Crystal	Symmetry	System	Theory	Remark	Result
amorphous oxide of In and Ga in the atomic ratio 1:1	-	O atom (bonded to 2 In and 1 Ga at 1.79 to 2.14 Å), defect-free, quenched sample 5	HSE06 on r²SCAN geometries	such values missed their lab check; a learned potential made the glass	¹⁷O C_Q 5.32 MHz
ordered Hf0.5Zr0.5O2	Pc	lanthanum substituting for hafnium neighboring tantalum substituting for hafnium, an ordered alloy, in its lowest form at each charge	DFT-r2SCAN	the supercell may bias an open shell's anisotropy; not checked against measurements	lowest eigenvalue of the elastic dipole tensor in charge state -1, with the Fermi level at the VBM (positive for lattice expansion) 13.3 eV; elastic dipole P_mid (intermediate eigenvalue, positive for outward expansion of the crystal), charge -1, EF = VBM 18.3 eV; maximum eigenvalue of the elastic dipole tensor Pij for q = -1 and EF = E_VBM (positive = expansive) 23.4 eV
CH3NC(CH3)NCH2 on the (10-15) surface of ruthenium precovered with 17.7 silicon atoms per nm²	-	1.35 nm² cell	optB88-vdW//rev-vdW-DF2	the same calculation in rev-vdW-DF2 missed its lab check on clean surfaces; an adsorbed state may be short-lived; the layer is metastable	adsorbate binding energy (negative = attractive) -3.51 eV; change in adsorbate binding energy from the clean surface (positive = weakened, negative = strengthened) 0.19 eV
3C-SiC	-	iridium substituting for silicon, 3C polytype, charge 0, spin 1/2, about Cs symmetry, nucleus: Ir with 4 C at 1.99 to 2.00 Å, part of the defect and with the most spin	DFT-HSE06	probably depends on the cell's size	spin density integrated over the atom's Voronoi cell 0.263 electrons; s-orbital spin population in the atom's PAW sphere 0.010 electrons; integrated p spin density inside the atomic PAW sphere 0.018 electrons; Nd↑ − Nd↓ in the atom's PAW sphere 0.167 electrons
OsAl	Pm-3m	He bound to the Al vacancy, He next to 7 Al and 7 Os, one Os atom moved from its own site to a site of Al	DFT-r2SCAN	-	q_Bader(He) -0.12 e; Bader atomic volume of helium 5.3 Å^3
amorphous Ga-Zn oxide (Ga:Zn = 1:2)	-	O atom (bonded to 1 Ga and 3 Zn; 3.38 Å from the defect) at an O vacancy (charge 0; the missing O was bonded to 3 Ga; nearest metals Ga at 1.4 Å, Ga at 1.7 Å, Ga at 2.4 Å, Zn at 3.4 Å and Zn at 3.7 Å)	HSE06 on r²SCAN geometries	such values missed their lab check; a learned potential made the glass; includes a lasting rearrangement of the glass; the sign means little, as η is near 1	¹⁷O C_Q -3.39 MHz
the reaction CH3OH* → CH3* + OH* on Rh(111) precovered with 1.9 (MeCp) per nm²	-	1.57 nm² cell	optB88-vdW//rev-vdW-DF2	not checked against measurements	reaction energy relative to isolated adsorbed species, without coadsorbate interactions -0.24 eV
the reaction CH3C(O)CHC(CH2)O* → CH3CCHC(CH2)O* + O* on Al-terminated NiAl(100)	-	-	harmonic transition-state theory on RPBE//rev-vdW-DF2	-	log10(k1/s⁻¹), forward step, T = 200 °C 8.9; log10(k1/s⁻¹), forward step, T = 300 °C 9.7; log10(k1/s⁻¹), forward step, T = 400 °C 10.2; log10 of the reverse rate constant in s⁻¹ at 300 °C, per site at unit coverages 5.2
the gas-phase protolysis Sn(CH3)(OH)3 + H2O → Sn(OH)4 + CH4	-	-	ωB97M-V//ωB97X-D3(BJ)	-	Eckart tunnelling factor κ at 100 °C for the highest TS 5.8; Eckart tunnelling factor κ at 200 °C for the highest TS 2.6; Eckart tunnelling factor κ at 300 °C for the highest TS 1.9; Eckart tunnelling factor κ at 400 °C for the highest TS 1.5
bare rutile SnO2(110) slab	-	etch step *SnF + HF(g) → *SnF-F + H (on 1 O) (HF splitting its H-F bond; once the site has reacted with 1 HF), 1.29 nm² cell	transition-state theory on rev-vdW-DF2//r²SCAN+rVV10	not checked against measurements; a barrierless path may exist; a higher saddle may lie on the way; sensitive to the slab's thickness	base-10 logarithm of the reaction rate in s⁻¹ per unoccupied site, starting from the gaseous reactant at 1 Torr and 250 °C 4.1; base-10 logarithm of the reaction rate in s⁻¹ per unoccupied site, starting from the gaseous reactant at 1 Torr and 600 °C 3.4; log10 of the elementary-step rate constant in s⁻¹ from the adsorbed state at T = 25 °C -0.4; log10 of the elementary-step rate constant in s⁻¹ from the adsorbed state at T = 250 °C 5.3; log10 of the elementary-step rate constant in s⁻¹ from the adsorbed state at T = 600 °C 8.3
Ge	Fd-3m	Pt_Ge at the 90° Shockley partial, Burgers vector 1/6⟨112⟩, line along ⟨110⟩, glide plane (111), core structure: glide set, with the single-period reconstruction, one defect per 16.1 Å of line	dielectric-dependent r²SCAN hybrid on r²SCAN geometries	the same calculation in r2SCAN missed its lab check in Si; the clean core has a lower form, which was corrected for; an electronic state is unsure	defect–dislocation binding energy for q = 0, positive for attraction 1.27 eV
Si,Ce co-doped antipolar orthorhombic Pbca HfO2 with 3.12% Si and 3.12% Ce on the cation sites	-	stress-free, one quasi-random Hf30SiCeO64 cell	HSE06 on r²SCAN+rVV10 geometries	not checked against measurements	E − E_Pca2_1 3.5 meV per formula unit
lone Zn adatom at a step of Al(100) whose edge runs along a close-packed row	-	-	r²SCAN+rVV10	this method missed its lab check on barriers	hop barrier on the terrace at the top of the step 0.716 eV; migration barrier along the step bottom, by hopping 0.415 eV; energy barrier for an adatom at the upper step edge to hop down to the lower terrace 0.789 eV; ES barrier for descent by hopping, E_saddle(step) − E_saddle(terrace) 0.059 eV; energy barrier for an adatom at the upper step edge to descend by exchange with a step-edge atom 0.609 eV; ΔEES for the exchange mechanism, ETS(descent) − ETS(terrace) -0.121 eV
HfO2	Pca2_1	carbon substituting for oxygen, on the O site with 4 Hf neighbours at a mean 2.18 Å, net spin 0 μB at charge +2 and 1 μB at charge +1, in a metastable form at charge +1	DD-r²SCAN + one-dimensional multiphonon theory with HSE06 coupling	it has rearranged away from the named sites; from an extrapolated curve; such values missed their lab check badly, and real capture can be far faster	electron capture cross section by direct multiphonon emission at 300 K for the defect in charge state +2 1.9e-15 cm²
unsupported ML h-BN	-	recoil ejection of B from the surface, kick 50° from the outward normal at a random open azimuth to the B atom, which has 3 B-N bonds to the surface and is outermost, 4.06 nm² cell at 0 K, one trajectory after a recoil of 20.46 eV	r²SCAN molecular dynamics	-	restoring force F acting on the recoiling B atom at 82.53 fs 0.16 eV/Å
Pt(111)/wz-Al0.67Sc0.33N(0001)/Pt(111) heterostructure under short-circuit conditions	-	8 cation planes thick, ordered alloy with zigzag chains of the rarer cation, fcc Pt strained to fit the film, abrupt single-domain model, with Sc in place of all the outermost cations at its top interface, polarized away from the top interface	RPBE on r²SCAN+rVV10 geometries	the same calculation in HSE06 missed its lab check	Schottky barrier for electrons ΦBn (P away from the contact) 2.05 eV; electron injection barrier at the electrode to which the polarization points 1.87 eV; hole barrier height for polarization directed away from the interface 0.77 eV; hole Schottky barrier height with polarization pointing toward the interface 0.95 eV
wurtzite GaN	-	sulfur substituting for nitrogen neighboring a nitrogen vacancy, net spin 0 μB at charge +2 and 1 μB at charge +1	HISS	the pair isn't bound at some charges; from an extrapolated curve; such barriers missed their lab check, and real ones can be far lower	ΔEb for electron capture, q = +2 (classical, from potential energy curves along the configuration coordinate) 0.05 eV
a free-standing (100) film of 6 cation layers cut from cubic (fluorite, Fm-3m) CeO2	-	with 1 HCl taken up on each face per 29 Å² cell	r²SCAN+rVV10	not checked against measurements	mean metal–ligand bond distance ⟨d⟩ in metal layer 1 numbered from the surface and averaged over the two faces 2.322 Å; mean metal–ligand bond distance ⟨d⟩ in metal layer 2 numbered from the surface and averaged over the two faces 2.346 Å; mean metal–ligand bond distance ⟨d⟩ in metal layer 3 numbered from the surface and averaged over the two faces 2.349 Å
reaction Si(SiH3)(OH)2-SiH3 + OH⁻ (Si-Si cleavage, aqueous, Si cluster model)	-	2 further explicit waters, etchant at 1 mol/L, associative path	LC-ωPBE-D3(BJ)/SMD//B3LYP-D4	this method missed its lab check	free energy of activation ΔG_act (25 °C, max. rise from reactants or any prior minimum) 45.8 kJ/mol; lg(k/s⁻¹) per bond from Eyring theory at 25 °C and c(etchant) = 1 mol/L 4.8
bixbyite Sc2O3	-	magnesium substituting for scandium neighboring a scandium vacancy, in the lowest form on its migration path	DFT-r2SCAN	the pair may not be bound; a rival form or path lies close; an unsure charge correction; not checked against measurements	relaxation volume (charge state -4, electron reservoir at the VBM) 11.1 Å^3; relaxation volume at charge -4, Fermi level at the bottom of the conduction band 5.8 Å^3
amorphous Ga-Zn oxide (Ga:Zn = 1:5)	-	Ga atom (bonded to 4 O; 3.79 Å from the defect) at an O vacancy holding two H (charge +2; as one H on metal and a hydroxyl; the missing O was bonded to 1 Ga and 3 Zn; nearest metals Ga at 1.7 Å, Zn at 2.1 Å, Zn at 2.1 Å, Zn at 2.3 Å and Zn at 3.4 Å)	LAK on r²SCAN geometries	such values missed their lab check; a learned potential made the glass	C_Q(⁷¹Ga) 16.3 MHz
amorphous phase of In-Ga-Zn-O with 1:3:2 cation stoichiometry	-	O atom (bonded to 3 Ga; 3.05 Å from the defect) at an O vacancy with one H 2.2 Å away (charge -1; as H on metal; the missing O was bonded to 3 Ga; the metals nearest to the vacant site are Ga at 1.6 Å, Ga at 1.6 Å, Ga at 2.5 Å, Ga at 3.2 Å and Ga at 3.3 Å)	DFT-r2SCAN	such values missed their lab check; a learned potential made the glass; metals trap two of the electrons, and in HSE06 such forms are almost never as stable as charge +1	¹⁷O C_Q 5.53 MHz; quadrupole asymmetry parameter η 0.35
(101) face of α-cristobalite (SiO2) bearing 4.9 single silanols (≡Si–OH) per square nanometre	-	reaction O-H* + Ti(OEt)4 → O-Ti(OEt)3* + EtOH (first ligand exchange), 1.63 nm² cell	RPBE//r²SCAN+rVV10	not checked against measurements	E(pre-reaction complex) − E(surface) − E(gas-phase reactant) 0.05 eV; net energy change from isolated reactants to isolated products 0.04 eV; ΔE_rxn (separated reactants → separated products, best site found) -0.06 eV; ΔE (separated reactants → adsorbed products, before desorption) 0.24 eV; desorption energy E_des of the gaseous product -0.20 eV
gaseous SbEt2	-	name: diethylantimony	binary-encounter-Bethe (BEB) theory on G0W0 levels//ωB97X-D3(BJ)	not checked against measurements	electron-impact TICS at 8 eV 0.0835 Å²; electron-impact TICS at 10 eV 0.750 Å²; electron-impact TICS at 12 eV 1.84 Å²; electron-impact TICS at 15 eV 3.94 Å²; electron-impact TICS at 20 eV 8.08 Å²; electron-impact TICS at 30 eV 13.6 Å²